Compound; System; Functional; Remark; Result
a-InZnO (In:Zn = 5:1); O atom (of those within 4 Å) whose 1s level changes most at an O vacancy (charge +2); r2SCAN with a full core hole; "such values missed their lab check; a learned potential made the glass; some sites aren't minima in HSE06; some sites include a lasting rearrangement of the glass"; "shift of the centroid of the O K-edge absorption (relative to the same atom without the defect, mean over the 8 sites where it's bonded to 3 In and 1 Zn) -0.17 eV; shift of the centroid of the O K-edge absorption (relative to the same atom without the defect, mean over the 13 sites where it's bonded to 4 In) -0.15 eV"
a-InGaO (In:Ga = 1:1); hydroxyl's O at interstitial H (charge +1); r2SCAN with half a core hole; "such values missed their lab check; a learned potential made the glass; some sites include a lasting rearrangement of the glass"; "shift of the centroid of the O K-edge absorption (relative to the same atom without the defect, mean over 32 sites) 1.47 eV; shift of the centroid of the O K-edge absorption (relative to the same atom without the defect, lowest of 32 sites) 1.09 eV; shift of the centroid of the O K-edge absorption (relative to the same atom without the defect, highest of 32 sites) 1.90 eV; scatter (1σ) of the shift of the centroid of the O K-edge absorption (over 32 sites) 0.23 eV; shift of the centroid of the O K-edge absorption (relative to the same atom without the defect, mean over the 5 sites where it's bonded to 2 In) 1.44 eV; shift of the centroid of the O K-edge absorption (relative to the same atom without the defect, mean over the 9 sites where it's bonded to 2 In and 1 Ga) 1.44 eV"